Simulation summary

PBEsol gives a neutral V_Pt center in hexagonal Hf5Pt3 (space group P63/mcm, hexagonal) (32-atom cell) a DOS within ~0.4 eV of E_F of 0.950 states/eV per atom.
r2SCAN predicts that a N_C center in tetragonal yttrium platinum borocarbide (space group I4/mmm, tetragonal) (20% N) has a DOS within ~0.4 eV of E_F of 0.282 states/eV per atom.
rev-vdW-DF2 gives Nb4SeS11 (space group Pm) a V/N of 18.8 A^3/atom.
r2SCAN gives an Y_Zr center in monoclinic HfZrTiPd4As4 (space group Pm, monoclinic) (1 in 4) a substitution energy E_sub of -0.28 eV.